Simulation summary

| formula | theory | remark | energy of the substitutional Si above the most stable state of Si there [eV] | energy of the Si interstitial or interstitialcy above the most stable state of Si there [eV] |
|---|---|---|---|---|
| diffusion of silicon along the Σ5 (310)[001] symmetrical tilt grain boundary in body-centered cubic tungsten | PBEsol | the same calculation in r2SCAN missed its lab check | 0.02 | 0.00 |